- TiZn4Mg11S16 (#139), H interstitial: DFT (r2SCAN) binding energy of one added H atom -0.87 eV, volume that one added H atom takes up 8.6 Å³, change of the cell's net moment with one H atom added -0.52 μB
- AlGa2Ni2 (#164), H interstitial: DFT (r2SCAN) binding energy of one added H atom -0.67 eV, volume that one added H atom takes up 2.7 Å³, change of the cell's net moment with one H atom added 0.00 μB
- Zn5Be16Pd3 (#215), H interstitial: DFT (r2SCAN) (remark: in a cell of 24 atoms) binding energy of one added H atom -1.26 eV, volume that one added H atom takes up 4.9 Å³
- Al2BeSiO6 (#33), H interstitial: DFT (r2SCAN) binding energy of one added H atom -3.82 eV, volume that one added H atom takes up 2.9 Å³, change of the cell's net moment with one H atom added 1 μB
- MnP-type IrSi (Pnma), interstitial H: DFT (r2SCAN) (remark: in a cell of 16 atoms) binding energy of one added H atom -0.58 eV, volume that one added H atom takes up 4.8 Å³
- Al4Mg19Ba6 (#216), H interstitial: DFT (r2SCAN) binding energy of one added H atom 1.01 eV, volume that one added H atom takes up -8.7 Å³, change of the cell's net moment with one H atom added -0.95 μB
- PdCoFe (#99), H interstitial: DFT (r2SCAN) binding energy of one added H atom -0.07 eV, volume that one added H atom takes up 2.3 Å³, change of the cell's net moment with one H atom added -0.18 μB, net moment lost on adding one H atom 0.18 μB
- Fe6GeSi (P-6m2), interstitial H: DFT (r2SCAN) (remark: in a cell of 16 atoms) binding energy of one added H atom -0.13 eV, volume that one added H atom takes up 1.5 Å³
- Bi7Y8Te9 (#115), H interstitial: DFT (r2SCAN) binding energy of one added H atom -0.84 eV, volume that one added H atom takes up 5.6 Å³, change of the cell's net moment with one H atom added 0.00 μB
- Pb4In2Sr (#2), H interstitial: DFT (r2SCAN) binding energy of one added H atom -0.48 eV, volume that one added H atom takes up 15.7 Å³, change of the cell's net moment with one H atom added 0.00 μB
- TaTi2N3 (#194), H interstitial: DFT (r2SCAN) binding energy of one added H atom -0.96 eV, volume that one added H atom takes up 3.0 Å³, change of the cell's net moment with one H atom added 0.00 μB
- Ta10Mg21N30 (#8), H interstitial: DFT (PBEsol) binding energy of one added H atom -1.26 eV, volume that one added H atom takes up 2.9 Å³, change of the cell's net moment with one H atom added 0.00 μB
- CuMg2O3 (C2/m), interstitial H: DFT (r2SCAN) (remark: may include the filling of a band) binding energy of one added H atom -0.64 eV
- BeGdBO4 (#1), H interstitial: DFT (r2SCAN) binding energy of one added H atom -2.53 eV, volume that one added H atom takes up 1.7 Å³, change of the cell's net moment with one H atom added 1 μB
- Ni16Sc6Si7 G-phase, H interstitial: DFT (r2SCAN) binding energy of one added H atom 1.18 eV, volume that one added H atom takes up -2.3 Å³, change of the cell's net moment with one H atom added -0.94 μB
- Mg2Lu (#63), H interstitial: DFT (r2SCAN) binding energy of one added H atom 1.16 eV, volume that one added H atom takes up 1.3 Å³, change of the cell's net moment with one H atom added -0.82 μB
- ZB gallium arsenide, H interstitial: r2SCAN+rVV10 binding energy of one added H atom -1.77 eV, volume that one added H atom takes up 14.0 Å³, change of the cell's net moment with one H atom added 0.98 μB
- NbTiHf4Mg2N8 (#139), H interstitial: DFT (r2SCAN) binding energy of one added H atom -1.74 eV, volume that one added H atom takes up 3.3 Å³, change of the cell's net moment with one H atom added 0.00 μB
- Heusler SnZrCo2 (#225), H interstitial: DFT (r2SCAN) binding energy of one added H atom -0.30 eV, volume that one added H atom takes up 4.2 Å³, change of the cell's net moment with one H atom added 1 μB, net moment lost on adding one H atom -1.00 μB
- GeB31P32 (P-43m), interstitial H: r2SCAN+rVV10 binding energy of one added H atom -1.25 eV, volume that one added H atom takes up 3.0 Å³, change of the cell's net moment with one H atom added 0.00 μB
- Co4MgSi2 (#136), H interstitial: DFT (r2SCAN) binding energy of one added H atom -0.14 eV, volume that one added H atom takes up 1.4 Å³, change of the cell's net moment with one H atom added -1.52 μB, net moment lost on adding one H atom 1.52 μB
- VZr2CrN4 (#74), H interstitial: DFT (r2SCAN) binding energy of one added H atom -1.42 eV, volume that one added H atom takes up 3.3 Å³, change of the cell's net moment with one H atom added 0.71 μB
- Al20MgLi2 (#107), H interstitial: DFT (r2SCAN) binding energy of one added H atom -0.17 eV, volume that one added H atom takes up 3.3 Å³, change of the cell's net moment with one H atom added 0.00 μB
- TaPr2LiO6 (#14), H interstitial: DFT (r2SCAN) (remark: 4f moments left out) binding energy of one added H atom -2.07 eV, volume that one added H atom takes up 5.4 Å³, change of the cell's net moment with one H atom added 1 μB
- PdInSb (Aem2), interstitial H: DFT (r2SCAN) binding energy of one added H atom -0.82 eV, volume that one added H atom takes up 7.5 Å³, change of the cell's net moment with one H atom added 0.00 μB
- Al3LiSiB2O10 (#7), H interstitial: DFT (r2SCAN) binding energy of one added H atom -3.75 eV, volume that one added H atom takes up 3.9 Å³, change of the cell's net moment with one H atom added 1 μB
- hexagonal tungsten carbide (#187), H interstitial: DFT (r2SCAN) binding energy of one added H atom -0.61 eV, volume that one added H atom takes up 2.2 Å³, change of the cell's net moment with one H atom added 0.00 μB
- TiAl3 (titanium trialuminide) (#139), H interstitial: DFT (r2SCAN) binding energy of one added H atom -0.23 eV, volume that one added H atom takes up 1.7 Å³, change of the cell's net moment with one H atom added 0.00 μB
- PdPtAs4 (P21/c), interstitial H: r2SCAN+rVV10 binding energy of one added H atom -1.10 eV, volume that one added H atom takes up 8.8 Å³, change of the cell's net moment with one H atom added 0.00 μB
- ordered BeW0.5Mo0.5N2 (#31), H interstitial: DFT (r2SCAN) (remark: may include the filling of a band) binding energy of one added H atom -2.48 eV
- AlTaB4 (#71), H interstitial: DFT (r2SCAN) (remark: in a cell of 18 atoms) binding energy of one added H atom -1.84 eV, volume that one added H atom takes up 3.2 Å³
- Zr2GaSb3 (P-4m2), interstitial H: DFT (r2SCAN) binding energy of one added H atom 0.15 eV, volume that one added H atom takes up 3.0 Å³, change of the cell's net moment with one H atom added 0.00 μB